{"compound": "trigonal MgMnTeO6", "space_group": "P312, No. 149", "method": "r2SCAN+U", "remark": "without scattering by spins", "lattice thermal conductivity along the a axis at 300 K from the Boltzmann transport equation with r2SCAN+U [W/(m·K)]": 16.64, "r2SCAN+U phonon thermal conductivity in the b direction at 300 K from the Boltzmann transport equation [W/(m·K)]": 16.64, "phonon thermal conductivity in the c direction at 300 K from the BTE with r2SCAN+U force constants [W/(m·K)]": 6.75, "maximum directional κL at 300 K from the r2SCAN+U phonon Boltzmann transport equation [W/(m·K)]": 16.64, "average lattice thermal conductivity of the isotopically pure crystal at 300 K (BTE, r2SCAN+U) [W/(m·K)]": 13.68}
{"compound": "orthorhombic magnesium niobium oxide (MgNb2O4)", "space_group": "Pnnm, No. 58", "method": "r2SCAN+U", "mean atomic volume [Å³ per atom]": 11}
{"compound": "Nowotny–Juza LiZnP", "method": "HSE06", "calculated lowest direct bandgap [eV]": 2.58}
{"compound": "tetragonal thallium strontium telluride (Tl2SrTe2)", "space_group": "P4/nmm, No. 129", "method": "rev-vdW-DF2", "formation energy [eV atom⁻¹]": -0.8}
{"compound": "trigonal Ir2Sn3 intermetallic", "space_group": "P-3m1, No. 164", "method": "a learned potential, on a structure that the potential relaxed and DFT didn't", "volume after relaxation with a machine-learning interatomic potential instead of DFT [Å³ per atom]": 19.44, "MLIP formation energy (MLIP-relaxed structure, no DFT relaxation) [eV atom⁻¹]": -0.170, "MLIP energy above competing phases (MLIP-relaxed structure, no DFT relaxation) [meV/atom]": 147}
{"compound": "orthorhombic Hf4Ta3Mo4Os intermetallic", "space_group": "Amm2, No. 38", "method": "r²SCAN", "B0 [GPa]": 201}
{"compound": "MnTiN2", "space_group": "I-42d", "method": "r2SCAN with the gap of HSE06, with independent particles", "film k at 248 nm": 1.54, "film refractive index at 248 nm": 1.97}
{"compound": "monoclinic Sb4B2O9", "space_group": "P2_1, No. 4", "method": "HSE06, of the electrons alone, at long wavelengths", "RI": 1.607, "birefringence Δn": 0.299}
{"compound": "NaIn2Se2", "space_group": "R-3m", "method": "r2SCAN+rVV10", "G [GPa]": 23, "E-modulus [GPa]": 59}
{"compound": "monoclinic lead titanium oxide (PbTi3O7)", "space_group": "P2_1/m, No. 11", "method": "r2SCANh", "formation energy [eV atom⁻¹]": -3.0}
{"compound": "ZrTi", "space_group": "Amm2", "method": "r²SCAN", "ρ [g/cm^3]": 5.66, "energy relative to competing phases [meV/atom]": 45, "crystal binding energy relative to isolated atoms [eV atom⁻¹]": 5.14, "N(EF) [per eV per atom]": 0.82}
{"compound": "MnCd2", "space_group": "Immm", "method": "r²SCAN", "formation energy [eV atom⁻¹]": 0.1}